We ran DFT (r2SCAN) on TiVSi4 in F222 and found that its N(E) within ~0.4 eV of E<sub>F</sub> is 0.325 states/eV per atom.